First-principles data

AlN(10-10) with every surface Al capped by one NH2 and every surface N by one H, reaction N-H* + BCl3 → N-BCl2* + HCl (first ligand exchange), 0.93 nm² cell
functional: HSE06-D3(BJ)//r2SCAN+rVV10
remark: r2SCAN+rVV10 missed its lab check on barriers
activation energy E_a measured from the adsorbed state: 0.30 eV
energy of the transition state with respect to the infinitely separated reactants: -1.59 eV
reverse barrier from an intermediate: 0.24 eV

rutile (titanium dioxide), titanium-site cobalt, charge 0, spin 1/2, about C1 symmetry, nucleus: O with 1 Co at 1.91 Å and 2 Ti at 1.93 to 2.00 Å, 1.91 Å from the atom with the most spin
functional: r2SCAN on HSE06 geometries
remark: a lower, rearranged state exists
¹⁷O quadrupole coupling constant: -4.83 MHz
net unpaired spin inside the atomic Voronoi polyhedron: 0.032 electrons

bare Co(0001), P atom (bonded to 3 Co of the surface) of reacted PCl3 (split into P (on Co) and 3 × Cl (on Co)), coverage 1.19 per nm²
functional: PBEsol ΔSCF on r2SCAN+rVV10 geometries
remark: its lab check passed, but had no case like this; other products may be lower
P 2p3/2 core-level binding energy relative to E_F (calibrated against one experimental peak): 128.19 eV

NH2 dissociation to NH + H on Ru(10-15) with 8.9 preadsorbed NH per nm², 1.35 nm² cell
functional: RPBE//rev-vdW-DF2
intrinsic activation energy of the surface step, from the adsorbed reactant: 1.87 eV
change in apparent activation energy relative to the clean surface, both measured from the gas phase: 1.31 eV

m-ZrO2 (space group P21/c) with substitutional Al at 3.12% of cation sites and H at 1.56% of anion sites, stress-free, one quasi-random Zr31AlO63H cell
functional: HSE06 on r2SCAN+rVV10 geometries
remark: not checked against measurements
calculated band gap (counting any defect levels): 5.09 eV

fluorinated β-Ga2O3(010), with 2.9 terminal F and 8.7 bridging F per nm², etch step *GaF2 + *O + HF(g) + H2O(g) → *GaF2-F + *O-H + H2O(g) (HF splitting its H-F bond over GaF2 and O, with H2O as the proton's relay), at a site with one Ga that starts bonded to F at 1.75, F at 1.99, O at 1.87, O at 1.87 and O at 2.05 Å, 1.37 nm² cell
functional: HSE06-D3(BJ)//r2SCAN+rVV10
remark: the surface is metastable, as it has a lower form
calculated E_g of the thin slab before reaction, surface states included: 4.51 eV
vacuum-referenced highest occupied eigenvalue of the slab prior to the step: -9.86 eV
vacuum-referenced lowest unoccupied eigenvalue of the slab prior to the step: -5.35 eV
calculated transition-state bandgap of the thin slab with surface states: 4.48 eV
calculated thin-slab band gap including surface states after the reaction step and removal of any gaseous product: 4.48 eV
slab HOMO energy vs. vacuum after reaction, with any gas-phase product removed: -9.90 eV

Si(111)–OH at 100% coverage of the Si atop sites, gain peak (mostly the O-H stretch of OH bonded to Si) in the infrared difference spectrum (after less before, reacting groups only, field normal to the surface, 20 cm-1 line width) of the step O-H* + HfCl4 → O-HfCl3* + HCl, 1.2 nm² cell
functional: r2SCAN+rVV10
remark: not checked against measurements; an idealized termination; the product may have lower forms
height-matched single-line IR intensity gained per simulation cell: 5.8 km/mol

initially bare GaAs(110), after adsorbing 11.8 Cl per nm², 1.35 nm² cell
functional: r2SCAN+rVV10
remark: a rebuilt layer, which a real surface needn't reach; this method missed its lab check on level shifts
energy of the highest occupied electronic state in the slab's upper half, with the vacuum level at zero: -6.96 eV
CBM of the slab's upper half vs. vacuum: -5.29 eV

acid hydrolysis of the Si-O bond in the silicon oxynitride cluster model Si(OH)3-OSi(NH2)3 by aqueous H3O⁺, 3 further explicit waters, etchant at 1 mol/L, associative path
functional: r2SCAN-D4/SMD//B3LYP-D4
remark: this method missed its lab check
Gibbs free energy of association of the separated reactants into the reactant complex at 25 °C: -28.8 kJ mol⁻¹
Gibbs free energy of the first transition state (Si-O bond formation and 2 H transfers) relative to the separated reactants at 25 °C: 35.4 kJ mol⁻¹
free energy of the adduct intermediate relative to the isolated reactants at 25 °C: 25.7 kJ mol⁻¹
G_rel(TS2) at 25 °C (Si–O bond rupture, isolated reactants = 0): 67.9 kJ mol⁻¹
Gibbs free energy of the product complex relative to the separated reactants at 25 °C: -10.1 kJ mol⁻¹

a shorted capacitor of wurtzite Al0.67Sc0.33N (0001) between Ti-ended TiN(111) electrodes, 8 cation planes thick, ordered alloy with zigzag chains of the rarer cation, rock-salt TiN strained to fit the film, abrupt single-domain model, with W in place of the metal of the electrode's first plane at its top interface, at the top electrode
functional: RPBE on r2SCAN+rVV10 geometries
remark: the same calculation in r2SCAN+rVV10 missed its lab check; the electrode is strained by up to 5.6%; an electrode reconstructed; includes any change in the interface's bonding
electron barrier with polarization pointing away from the electrode minus that with it pointing toward the electrode: -0.67 eV

magnesium oxide (MgO), tin interstitial, in the lowest form on its migration path
functional: DFT (PBEsol)
remark: not checked against measurements
relaxation volume in charge state +4 with the Fermi level at the valence band maximum: 38.9 Å³
relaxation volume (charge state +4, electron reservoir at the CBM): 78.0 Å³

fluorinated rutile SnO2(110), with 9.3 F per nm², reaction Sn(HCOO)3* + F* + HCOOH(g) → Sn(HCOO)4* + HF(g) at a top Sn atom (originally bonded to 5 O and 1 F), 1.29 nm² cell
functional: RPBE//r2SCAN+rVV10
remark: not checked against measurements; a state may be metastable; sensitive to the slab's thickness
ΔE_uptake of the ligand: 0.98 eV

transition state of the gas-phase abstraction Sb(N(CH3)2)3 + NH2 → Sb(CH3NCH2)(N(CH3)2)2 + NH3, doublet path
functional: ωB97X-D3(BJ)
absolute frequency of the imaginary mode: 866 1/cm
Hirshfeld group charge Q of the atoms originating from the first reactant: 0.10 e
net spin population (α − β) on the first reactant moiety: 0.39

amorphous InGaZnO4 cooled from the melt at 270 K/ps, Zn atom (bonded to 4 O; to 3 O without the defect; 2.52 Å from the defect) at interstitial H (charge +1; as a hydroxyl; nearest metals Zn at 2.3 Å, Zn at 2.5 Å, Ga at 2.7 Å, Ga at 3.0 Å and In at 3.0 Å)
functional: r2SCAN meta-GGA
remark: not checked against measurements; a learned potential made the glass; without the cell's charged background, about 0.2 eV higher per unit of positive charge; with the core hole its sign may differ
ΔE_B(Zn 1s, initial state) with respect to the pristine-film Zn average: 0.28 eV
Zn 1s binding energy shift in the initial-state approximation, relative to the same atom without the defect: 0.08 eV

amorphous In-Ga-O with In:Ga = 1:1, O atom (bonded to 2 In and 2 Ga at 1.92 to 2.48 Å), defect-free, quenched sample 7
functional: r2SCAN meta-GGA
remark: such values missed their lab check; a learned potential made the glass
¹⁷O quadrupole coupling C_Q (eQV_zz/h): 3.39 MHz
quadrupolar asymmetry: 0.59

the reaction Sc(Me-amd)Cp2* → Sc(CH3NC(CH3)NCH2)Cp2* + H* on Al/Sc-terminated Al3Sc(111) precovered with 15.3 Al per nm², 2.03 nm² cell, Me-amd: N,N'-dimethylacetamidinate
functional: rev-vdW-DF2
remark: this method missed its lab check on clean surfaces' barriers; the surface itself rearranges; the layer rearranges into a higher form than its reference, and a lower one may exist; the clean surface was searched harder than the layer; only an estimate, as no saddle converged
change in apparent activation energy relative to the clean surface, both measured from the gas phase: 0.53 eV